Calculated properties

AgSnGaF$_6$ (P312, No. 149), at 10 GPa
functional: HSE06
calculated lowest direct bandgap: 3.978 eV

SnGe$_4$C (I$\bar{4}$m2, No. 119), +0.75% biaxial strain in the (001) plane
functional: PBEsol
remark: doubtful: the average over energy may be far from the value at the Fermi level itself, and can even change the other way
N(E) within ~0.2 eV of E$_F$: 0.245 states/eV per atom

Ti$_2$CN$_4$ (P$\bar{3}$m1, No. 164), on the lattice of Hf2CN4
functional: DD-RSH-CAM
calculated energy band gap: 1.82 eV

TaCrSiC$_3$ (P3m1, No. 156)
functional: r2SCAN
remark: without LO-TO splitting
highest-frequency Γ mode without LO–TO splitting: 732 cm^-1

Rb$_2$CaMgF$_6$ (Fm$\bar{3}$m, No. 225), at 4.5 GPa
functional: HISS
remark: without LO-TO splitting
highest-frequency Γ mode without LO–TO splitting: 525 cm^-1

SnF4 (I-43m)
functional: mBEEF
calculated energy band gap: 3.57 eV

Li$_3$AgBr$_3$I (Cm, No. 8)
functional: r2SCAN
total (electronic + ionic) dielectric constant: 5.2

Ir2Rh2Cu (Cm), at 20 GPa
functional: r2SCAN+SOC
N(E) within ~0.2 eV of E$_F$: 0.883 states/eV per atom